Calculated properties

We ran PET-OMat, on slabs that it relaxed and DFT didn't on 2H-YCuO$_2$ [P6$_3$/mmc, hexagonal] and found that its weighted surface energy of the Wulff shape (slabs relaxed by MLIP only) is 0.89 J m⁻², its area fraction of the dominant facet family in the Wulff shape (slabs relaxed by MLIP only) is 53 %, its Wulff shape flatness (slabs relaxed with an MLIP only) is 1, its elongation of the equilibrium crystal shape from slabs relaxed only with a machine-learning interatomic potential is 1.85 and its ECS sphericity from surface slabs optimised with an ML potential alone is 0.89.

We ran PET-OMat, on slabs that it relaxed and DFT didn't on SrUN$_2$ [R$\bar{3}$m, rhombohedral] and found that its weighted surface energy of the Wulff shape (slabs relaxed by MLIP only) is 0.56 J m⁻², its area fraction of the dominant facet family in the Wulff shape (slabs relaxed by MLIP only) is 61 %, its Wulff shape flatness (slabs relaxed with an MLIP only) is 1.43, its elongation of the equilibrium crystal shape from slabs relaxed only with a machine-learning interatomic potential is 1 and its ECS sphericity from surface slabs optimised with an ML potential alone is 0.86.